Computed values

| formula | space group | case | functional | remark | result |
|---|---|---|---|---|---|
| amorphous 3:1:1 indium-gallium-zinc oxide | - | In atom (bonded to 5 O and 1 H; to 6 O without the defect; 1.91 Å from the defect) at an O vacancy with one H 3.6 Å away (charge -1; as H on metal; the missing O was bonded to 2 In and 1 Zn; the metals nearest to the vacant site are In at 1.6 Å, In at 2.1 Å, In at 2.2 Å, Zn at 2.6 Å and Zn at 3.1 Å) | DFT (r2SCAN) | not checked against measurements; a learned potential made the glass; it may ionize in a larger cell; metals trap two of the electrons, and in HSE06 such forms are almost never as stable as charge +1; without the cell's charged background, about 0.2 eV higher per unit of positive charge; with the core hole its sign may differ | initial-state In 1s binding-energy shift (relative to its element's mean in the defect-free film) 0.24 eV; initial-state In 1s binding-energy shift (relative to the same atom without the defect) 0.31 eV |
| monoclinic ZrO2 | P21/c | La on Zr's site next to interstitial H, charge +1, spin 1/2, about C1 symmetry, nucleus: O with 3 Zr at 2.15 to 2.25 Å and 1 La at 2.41 Å, 4.48 Å from the atom with the most spin | DD-PBE0 on HSE06 geometries | a lower, rearranged state exists | isotropic ¹⁷O hyperfine coupling a -3.08 MHz; axial ¹⁷O hyperfine coupling b (A∥ = a + 2b) -2.12 MHz; quadrupole coupling eQVzz/h of ¹⁷O 0.88 MHz; net spin on the atom (in its Voronoi cell) 0.012 electrons |
| Sn diffusion along the coincidence interface of Cu(111) with O-terminated α-quartz SiO2(0001) | - | surface cell ratio 4:1, misorientation 0°, ε1 = 2.8% and ε2 = 2.8% in SiO2 | DFT-PBEsol | the same calculation in r2SCAN missed its lab check; an idealized interface | activation energy including any defect formation (along [-101]) 1.47 eV; activation energy including any defect formation (along [1-21]) 1.47 eV; activation energy in the easiest direction minus the bulk's -0.31 eV; activation energy in the easiest direction minus the bulk's, plus the segregation energy -1.12 eV |
| reaction Al(dmap)(CH3)* → Al(CH3)* + dmap* on Al/Cu-terminated η2-CuAl(001) (axes b < c < a) | - | dmap: 1-dimethylamino-2-propoxide | rev-vdW-DF2 | this method puts whole depositions too far uphill | reaction energy (each species adsorbed separately) 0.34 eV |
| HfO2/SiO2/(001) Si heterostructure | - | O atom (bonded to 3 Hf at 2.02 to 2.35 Å; 1.8 Å from the defect's centre; 4.9 Å into the amorphous HfO2 from the SiO2/HfO2 interface nearest the channel's lower face) at an O vacancy (charge +2; 4.5 Å into the amorphous HfO2 from the SiO2/HfO2 interface nearest the channel's upper face) in a stack | HSE06 ΔSCF | atoms' shifts narrowly missed their lab check; one small model of the interface; includes a wider rearrangement of the stack; a final state kept from drawing electrons into an empty level; includes this model's interface dipole | core-level O 1s binding-energy shift (relative to the mean line inside the amorphous SiO2 on the channel's upper face without the defect) -1.57 eV |
| Wulff-shaped particle of rock salt (Fm-3m) ZnO | - | in H2O at Δμ = -1.5 eV (reference: free H2O molecule at 0 K), bulk-plus-surface energy model only | r²SCAN on r²SCAN+rVV10 geometries | the same calculation in r2SCAN+rVV10 missed its lab check; rough under about 2 nm | equivalent sphere diameter below which it is more stable than the wurtzite (P63mc) phase (at that phase's density) 1.8 nm |
| hydroxylated bixbyite In2O3(111) surface with a bridging OH density of 3.4 nm⁻² | - | reaction O-H* + O-ZnEt* → (O)2Zn* + C2H6 (later ligand exchange; following O-H* + ZnEt2 → O-ZnEt* + C2H6; the grafted Zn is bonded to one O and one OH of the surface), lateral cell area of 1.78 nm² | transition-state theory on ωB97M-V//r²SCAN+rVV10 | r2SCAN+rVV10 missed its lab check on barriers; may be largely strain | log10 of the rate constant of crossing the barrier in s⁻¹ (100 °C) -10.0; log10 of the rate constant of crossing the barrier in s⁻¹ (200 °C) -5.3; log10 of the rate constant of crossing the barrier in s⁻¹ (300 °C) -2.2; log10 of the rate constant of crossing the barrier in s⁻¹ (400 °C) 0.0 |
| Ru_Al at the Σ5(210)[001] STGB in NiAl (CsCl structure) | - | solute coverage of 1.36 nm⁻² | DFT-PBEsol | not checked against measurements | segregation energy from the same sort of site in bulk NiAl (negative if bound) (most stable site) -1.08 eV |
| monolayer of MoS2, then modified (added F: 1.4 per nm²) | - | recoil ejection of F from the surface, kick along the outward normal to the F atom, which has 1 F-S bond to the surface and is outermost, 1.40 nm² cell at 0 K | r²SCAN molecular dynamics | not checked against measurements; the fragment may still share charge with the slab where its flight was stopped | threshold recoil energy 2.64 eV; ratio of the threshold recoil energy to the frozen-atom removal energy 1.09 |
| fluorinated monoclinic HfO2(-111), with 18.3 F per nm² | - | C atom (bonded to 3 H and N; one of 3 alike) of intact adsorbed NMe3, coverage 0.76 per nm² | r²SCAN ΔSCF on r²SCAN+rVV10 geometries | its lab check passed, but had no case like this; the surface is metastable, as it has a lower form; a bond of the surface opens | core-level C 1s binding energy (from the vacuum level of the adsorbate-free surface, calibrated to one measured line) 292.05 eV |
| iridium monosilicide | Pnma, orthorhombic | In dissolved, element-rich limits at μi = μi(pure element) or where a vacancy formation energy reaches zero, other compounds neglected | PBEsol on r²SCAN geometries | not checked against measurements | equilibrium activation energy of diffusion as an interstitial, from its most stable site (Ir-rich) 4.44 eV; equilibrium activation energy of diffusion as an interstitial, from its most stable site (Si-rich) 4.53 eV |
| the gas-phase ligand exchange SnCl2 + SiH2Cl2 → SnHCl + SiHCl3 | - | - | transition-state theory with Eckart tunneling on CCSD(T)//ωB97X-D3(BJ) | not checked against measurements; its basis overbinds saddles with such heavy atoms, so the barrier is probably too low | log10 of the rate constant in cm³ molecule⁻¹ s⁻¹ (100 °C, high-pressure limit) -24.3; log10 of the rate constant in cm³ molecule⁻¹ s⁻¹ (200 °C, high-pressure limit) -22.3; log10 of the rate constant in cm³ molecule⁻¹ s⁻¹ (300 °C, high-pressure limit) -21.0; log10 of the rate constant in cm³ molecule⁻¹ s⁻¹ (400 °C, high-pressure limit) -20.1 |
| Ru-doped Σ3 (112)[1-10] symmetric tilt grain boundary of fcc Ir | - | substitutional at Ir site, 2.76 solute atoms/nm² | r²SCAN + Landauer transport | this method missed its lab check on pure metals' clean boundaries; the solute hardly binds there; the solute's site lies off the boundary plane; may not be converged | specific resistance added to the clean boundary's 0.024 fΩ m²; specific resistance 0.598 fΩ m²; mean electron reflection probability 54.5 %; Landauer conductance per area 0.9100 ×10¹⁵ S/m² |
| adsorbed CHCHCHC on θ-CuAl2(101) with mixed Al/Cu termination | - | - | optB88-vdW//rev-vdW-DF2 | the same calculation in rev-vdW-DF2 missed its lab check | formation energy (against CH4(g) and H2(g)) 5.25 eV |
| amorphous 2:3:1 indium-gallium-zinc oxide | - | In atom (bonded to 6 O; 3.69 Å from the defect) at interstitial H (charge -1; as a hydroxyl; nearest metals Zn at 2.2 Å, In at 2.4 Å, In at 2.6 Å, In at 2.8 Å and Ga at 3.3 Å) | DFT (r2SCAN) | such values missed their lab check, which had only other elements; a learned potential made the glass; metals trap two of the electrons, and in HSE06 such forms are almost never as stable as charge +1 | quadrupole coupling C_Q of ¹¹⁵In -188 MHz; field-gradient asymmetry η 0.61 |
| gas-phase insertion Mo((CH3)3CN)2Cl2 + SiCl2 → Mo((CH3)3CN)2(SiCl3)Cl | - | - | ωB97X-D3(BJ) | - | Hirshfeld charge on the Mo in the product 0.59 e; Hirshfeld charge on the Si in the product 0.20 e |
| amorphous oxide of In and Ga in the atomic ratio 1:2 | - | O atom (neighbours Ga at 1.80 Å (which has 4 O), Ga at 1.85 Å (4 O), In at 2.22 Å (6 O); 3.24 Å from the defect) at an O vacancy holding one H (charge +1; as H on metal; the missing O was bonded to 3 Ga; nearest metals Ga at 1.9 Å, Ga at 1.9 Å, Ga at 2.6 Å, In at 3.2 Å and Ga at 3.3 Å) | LAK ΔSCF on r²SCAN geometries | not checked against measurements; a learned potential made the glass; without the cell's charged background, about 0.2 eV higher per unit of positive charge | core-level O 1s binding-energy shift (relative to its element's mean in the defect-free film) 0.36 eV |
| 4H-SiC(0001) with all other sites capped by H | - | reaction PH3(g) → PH2* + H* (dissociative adsorption) at two neighbouring top atoms (bare Si and bare Si), lateral cell area of 0.98 nm² | ωB97M-V//r²SCAN+rVV10 | r2SCAN+rVV10 missed its lab check on barriers; a spin crossing wasn't calculated | activation barrier (from the adsorbed state) 0.10 eV; reverse barrier 2.52 eV |
| a (110) superlattice of perovskite BaTiO3 and BaSnO3 | - | 3 and 1 cation planes in turn, stress-free, space group Pmm2, pseudocubic axes a ≤ b | r²SCAN+rVV10 | not checked against measurements; the cell is polar, so this may be a frozen ferroelectric's response | ionic polarization from formal charges 17.6 μC/cm² |
| the reaction Al(CH2CHCH2)(N(CH3)2)* → Al(N(CH3)2)* + CH2CHCH2* on Al-terminated Ni2Al3(10-11) | - | - | rev-vdW-DF2 | this method puts whole depositions too far uphill | reaction energy (each species adsorbed separately) 0.08 eV |
| the gas-phase dissociation Cu(OH)(iPr-amd) → Cu(OH) + iPr-amd | - | iPr-amd: N,N'-diisopropylacetamidinato | ωB97M-V//ωB97X-D3(BJ) | not checked against measurements | bond dissociation energy at 0 K 2.76 eV |
| reaction Mo(PhEt)2* → Mo(PhEt)* + PhEt* on Mo(321) precovered with 0.6 PhEt per nm² | - | 1.67 nm² cell, PhEt: ethylbenzene | RPBE//rev-vdW-DF2 | - | energy of the transition state less that on the clean surface, both relative to the gas 0.73 eV |
| Si0.5Ge0.5(100)-(2×1):Cl (one Cl per dimer atom) | - | etch step (*Si)GeCl3 → *SiCl + GeCl2(g) (GeCl2 leaving; once the site has reacted with 2 Cl2), at the Ge that starts bonded to Cl at 2.18, Cl at 2.18, Cl at 2.20, Cl at 2.77 and Si at 2.53 Å, whose 2.18 Å bond breaks, whose 2.53 Å bond breaks, 1.22 nm² cell | HSE06-D3(BJ)//r²SCAN+rVV10 | includes the strain of a crowded layer; its k-points omit Γ, so the gap may be too wide; may include the relief of strain in an etched pit; one random arrangement of the alloy; other bonds change too | calculated gap of the thin slab with its surface states (after the step, with any gaseous product gone) 1.91 eV; highest occupied level of the slab (after the step, with any gaseous product gone, relative to vacuum) -6.56 eV; lowest unoccupied level of the slab (after the step, with any gaseous product gone, relative to vacuum) -4.65 eV |
| Ni3Si | Pm-3m | Re migration by the vacancy mechanism, on Ni's site, paired with a vacancy of Ni | optB86b-vdW on r²SCAN geometries | the same calculation in r2SCAN missed its lab check | activation energy of diffusion at a fixed vacancy concentration 0.89 eV |